Computed values

We ran r²SCAN + SOC on holes in KNaMg2Si4O10F2 [C2/m] (remark: The holes are so heavy that they may hop rather than move in bands, which the calculation assumes) and found that its highest power factor over relaxation time (300 K) is 5.2 ×10¹⁰ W/(m K² s), its highest power factor over relaxation time (600 K) is 6.5 ×10¹⁰ W/(m K² s) and its highest power factor over relaxation time (900 K) is 8.5 ×10¹⁰ W/(m K² s). When n-type carriers in Pr2NCl3 [#72] is calculated with HSE06 hybrid DFT, the highest power factor over relaxation time (300 K) is 15 ×10¹⁰ W/(m K² s), the highest power factor over relaxation time (600 K) is 35 ×10¹⁰ W/(m K² s) and the highest power factor over relaxation time (900 K) is 47 ×10¹⁰ W/(m K² s).